Formula; System; Functional; Remark; Initial-state Zn 1s core-level binding energy shift relative to the Zn average in the defect-free film [eV]; Initial-state Zn 1s core-level binding energy shift relative to the same atom in the defect-free structure [eV]
amorphous InGaZnO4 of low density (5.24 g/cm³); "Zn atom (bonded to 4 O; 2.36 Å from the defect) at interstitial H (charge -1; as a hydroxyl; nearest metals Zn at 2.4 Å, Zn at 2.4 Å, Ga at 2.6 Å, In at 2.9 Å and In at 3.5 Å)"; DFT-r2SCAN; "not checked against measurements; a learned potential made the glass; it may ionize in a larger cell; metals trap two of the electrons, and in HSE06 such forms are almost never as stable as charge +1; without the cell's charged background, about 0.2 eV higher per unit of positive charge; with the core hole its sign may differ"; -0.10; 0.10
amorphous oxide with a metal composition of In:Ga:Zn = 3:1:2; "Zn atom (bonded to 5 O; 3.92 Å from the defect) at an O vacancy holding two H (charge 0; as two H on metals; the missing O was bonded to 2 In, 1 Ga and 1 Zn; nearest metals In at 2.1 Å, In at 2.1 Å, Ga at 2.3 Å, Zn at 2.8 Å and Ga at 3.3 Å)"; DFT-r2SCAN; "not checked against measurements; a learned potential made the glass; includes a lasting rearrangement of the glass; with the core hole its sign may differ"; -0.07; 0.22
amorphous oxide with a metal composition of In:Ga:Zn = 1:1:4; "Zn atom (neighbours O at 1.92, 2.01 and 2.01 Å; H at 1.66 Å; nearest metal Zn at 2.57 Å; 1.66 Å from the defect) at interstitial H (charge -1; as H on metal; nearest metals Zn at 1.7 Å, Zn at 1.8 Å, Zn at 2.4 Å, Zn at 2.6 Å and Zn at 2.6 Å)"; DFT-r2SCAN; "not checked against measurements; a learned potential made the glass; usually not the lowest form at this charge; without the cell's charged background, about 0.2 eV higher per unit of positive charge; with the core hole its sign may differ"; 0.59; -0.53
amorphous In-Ga-Zn oxide (In:Ga:Zn = 5:1:6); "Zn atom (bonded to 4 O; 3.16 Å from the defect) at an O vacancy holding one H (charge -1; as H on metal; the missing O was bonded to 2 In and 2 Zn; nearest metals Zn at 2.0 Å, Zn at 2.1 Å, In at 2.1 Å, In at 2.3 Å and In at 3.7 Å)"; DFT-r2SCAN; "not checked against measurements; a learned potential made the glass; metals trap two of the electrons, and in HSE06 such forms are almost never as stable as charge +1; includes a lasting rearrangement of the glass; without the cell's charged background, about 0.2 eV higher per unit of positive charge; with the core hole its sign may differ"; 0.38; 0.04
amorphous Ga-Zn oxide (Ga:Zn = 1:1); "Zn atom (bonded to 4 O; 3.83 Å from the defect) at an O vacancy (charge 0; the missing O was bonded to 2 Ga and 1 Zn; nearest metals Zn at 1.6 Å, Ga at 1.6 Å, Ga at 2.7 Å, Zn at 3.7 Å and Ga at 3.7 Å)"; DFT-r2SCAN; "not checked against measurements; a learned potential made the glass; with the core hole its sign may differ"; 0.10; 0.04
a-InZnO (In:Zn = 1:5); "Zn atom (bonded to 5 O; 3.57 Å from the defect) at an O vacancy (charge +2; the missing O was bonded to 3 In and 2 Zn; nearest metals In at 2.5 Å, In at 2.5 Å, Zn at 2.5 Å, In at 2.6 Å and Zn at 2.7 Å)"; DFT-r2SCAN; "not checked against measurements; a learned potential made the glass; without the cell's charged background, about 0.2 eV higher per unit of positive charge; with the core hole its sign may differ"; -0.16; 0.05
amorphous oxide with a metal composition of In:Ga:Zn = 1:1:2; "Zn atom (bonded to 4 O; 1.75 Å from the defect) at an O vacancy (charge +2; the missing O was bonded to 1 In, 1 Ga and 2 Zn; nearest metals Zn at 1.7 Å, In at 2.3 Å, Ga at 2.5 Å, Zn at 3.1 Å and Zn at 3.3 Å)"; DFT-r2SCAN; "not checked against measurements; a learned potential made the glass; includes a lasting rearrangement of the glass; without the cell's charged background, about 0.2 eV higher per unit of positive charge; with the core hole its sign may differ"; 0.15; 0.35
amorphous Ga-Zn oxide (Ga:Zn = 1:5); "Zn atom (bonded to 4 O; to 5 O without the defect; 2.72 Å from the defect) at an O vacancy (charge +2; the missing O was bonded to 4 Zn; nearest metals Zn at 1.9 Å, Zn at 2.4 Å, Zn at 2.7 Å, Zn at 2.8 Å and Ga at 3.1 Å)"; DFT-r2SCAN; "not checked against measurements; a learned potential made the glass; includes a lasting rearrangement of the glass; without the cell's charged background, about 0.2 eV higher per unit of positive charge; with the core hole its sign may differ"; 0.04; -0.34